Computed values

DFT (r2SCAN) run on (001)-oriented orthorhombic CaZr2O4 surface [Cmcm] finished: work function = 3.1 eV
DFT (r2SCAN) run on monoclinic Mg5In2Ga4O8(PO4)4 [C2/m] finished: volume per atom = 11 Å³ per atom
DFT (r2SCAN) run on tetragonal GaTi8N4 [I4/m] finished: volume per atom = 12 Å³ per atom
DFT (r2SCAN) run on rhombohedral ZnGe(BO3)2 [R-3] finished: calculated lowest direct bandgap = 4.95 eV
DFT (r2SCAN) run on (10-10)-oriented hexagonal Ho7Pt3 surface [P63mc] finished: surface energy σ = 1.1 J m⁻²
G0W0 from r2SCAN (with r2SCAN's spin-orbit coupling added) run on monoclinic Li3Zn2Be2Al3S10 [P21] finished: calculated lowest direct energy gap at the G0W0 level including spin–orbit interaction = 5.38 eV, calculated difference between the direct and fundamental band gaps (G0W0+SOC) = 0.00 eV
hybrid DFT (HSE06) run on NaPb14GdTe24 [P1] finished: calculated E_g = 0.9 eV
DFT (r2SCAN) run on monoclinic Na6Mg3Ge4Se12 [P2] finished: volume per atom = 24 Å³ per atom
DFT (r2SCAN) run on tetragonal yttrium orthotantalate [I41/amd] finished: net magnetization = 0.0 μB per atom
DFT (r2SCAN) run on monoclinic La5Ni2Pd2In [P2/m] finished: heat of formation = -0.5 eV per atom
r2SCAN+rVV10 run on monoclinic NaAs [P21/c] finished: shear modulus = 16 GPa, Young's modulus E = 42 GPa
DFT (r2SCAN) run on NpB6O12 [R-3] finished: shear modulus = 22 GPa, Young's modulus E = 56 GPa
r2SCAN+U run on triclinic PbV2O7 [P-1] finished: net magnetization = 0.0 μB per atom
hybrid DFT (HSE06) run on corundum-type diiridium trioxide, no spin finished: calculated E_g = 2.7 eV
DFT (r2SCAN) run on (210)-oriented orthorhombic Ni2ZnGe3 surface [C2221], no spin finished: work function = 4.7 eV
DFT (r2SCAN) run on Ba3GeO [Pnma], (100) surface finished: r2SCAN energy change on adsorption of CH4 without dissociation = -0.10 eV
DFT (r2SCAN) run on monoclinic Sr4Bi2O9 [P21/c] finished: volume per atom = 15 Å³ per atom
r2SCAN+rVV10 run on trigonal Ba3ZnRuIrO9 [P-3m1] finished: shear modulus = 54 GPa, Young's modulus E = 141 GPa
the study of doping limits (r2SCAN+rVV10, against HSE06's band edges) run on TeS [P3121] finished: E_F − E_V at the p-type doping limit = -0.17 eV
DFT (r2SCAN) run on orthorhombic WFeSi [Pnma] finished: heat of formation = -0.2 eV per atom
a fit to the RPA's screening (on r2SCAN's bands) run on orthorhombic Ba2CdAs2 [Cmc21] finished: screening parameter μ = 1.16 Å⁻¹
r2SCAN+rVV10 run on (001)-oriented monoclinic LiCuSc2Se4 surface [Pm], another cut (remark: may be polar) finished: surface energy σ = 0.5 J m⁻²
DFT (r2SCAN) run on cubic Ca3Ni20As6 [Fm-3m] finished: net magnetization = 0.0 μB per atom
DFT (r2SCAN) run on orthorhombic Co4ZnB4 [Immm] finished: K_0 = 224 GPa